HSE06 gives In on Hf's site near the interface of amorphous HfO2 on amorphous InGa3Zn2O8 (5.7 Å into the amorphous HfO2 from interface 2, at a site bonded to 7 O) (remark: one site in one model; a metastable level; the glass itself may hold the carrier; includes a wider rearrangement of the stack; this method missed its lab check) a (0/-1) charge transition level above the VBM of amorphous InGa$_{3}$Zn$_{2}$O$_{8}$ of 0.40 eV, a separation between the amorphous InGa$_{3}$Zn$_{2}$O$_{8}$ conduction-band edge and the 0/-1 trap level, E$_{C}$ − E$_{t}$ of 2.46 eV, a (0/-1) charge transition level above the VBM of amorphous HfO$_{2}$ of 0.30 eV and a separation between the amorphous HfO$_{2}$ conduction-band edge and the 0/-1 trap level, E$_{C}$ − E$_{t}$ of 5.26 eV.